First-principles data

With sX-LDA, we obtain for HfSSe [P-3m1] a calculated band-gap energy of 1.00 eV.

With DFT-PBEsol, we obtain for Cu₃S₂ [R32] a mean atomic volume of 14.6 Å³/atom.

With DFT (LDA), we obtain for BaGaN [P4/nmm] a mean atomic volume of 20.6 Å³/atom.

Calculations on Mg3CdO4 [P-6m2] with BEEF-vdW yield a K0 of 113 GPa.

Calculations on Mo4CoP [I422] with DFT (r2SCAN) yield a crystal density of 9.480 g/cm3, a mean nearest-neighbour distance of 2.474 Å, a lattice constant a of 5.924 Å, a c of 4.729 Å and a mean Mo-site bond distance (CN = 15) of 2.872 Å.

With TM, we obtain for TlCoCl₃ [P6₃/mmc] (biaxially strained by -1.6% in the (101̄0) plane) a total magnetic moment per atom of 0.58 μ_B/atom.

Calculations on LaYO₄ [P1] (biaxially strained by +3% in the (010) plane) with DFT-PBEsol yield a mean atomic volume of 14.4 Å³/atom.

With DFT (LDA), we obtain for AlBP₂ [R3m] (+1.2% shear deformation between [11̄00] and [0001]) an E_strain of 0.433 meV atom⁻¹ and a shear component of the stress tensor of 0.741 GPa.

With DFT (LDA), we obtain for MgSbTe₂Br [C2/m] (in the MgSbSe₂Br lattice) a calculated Eg (direct) of 1.016 eV.

With DFT-PBEsol, we obtain for BeCaSnSiP₄ [I4̄] a CBM effective mass of 0.30 m_0.

Calculations on Mg₂Pb₃S₃Se₂ [R3̄m] with hybrid DFT (HSE06) yield a calculated band-gap energy of 1.03 eV.

With rVV10, we obtain for β-V2O5 [P21/m] (+2.4% uniaxial strain along [100], other dimensions held) an E_strain of 3.090 meV atom⁻¹ and an applied uniaxial stress (σ > 0 for tension) of 3.264 GPa.

Calculations on YAlF₆ [Fm3̄m] with DFT (r2SCAN) yield a CBM effective mass of 0.63 m_0.

With r²SCAN+D3(BJ)-ATM, we obtain for Pd5ZnSe [P4/mmm] a density of states within about 0.2 eV of the Fermi energy of 0.275 states/eV per atom.

Calculations on GaAl₄BAs₆ [Cm] with GFN1-xTB (tight binding) yield an elastic-constant Debye temperature TD of 327.8 K.

Calculations on PtPdTe₃S [P3m1] with rVV10 yield a lattice constant a of 4.030 Å, a c of 10.29 Å, a crystal density of 8.223 g/cm3 and a mean nearest-neighbour distance of 2.684 Å.